Calculated properties

When threefold F beside Y in HfO2, 2 nm on 1.25 nm of SiO2 with a dipole of +0.2 V is calculated with GGA-PBEsol, the equivalent oxide thickness teq is 1.70 nm.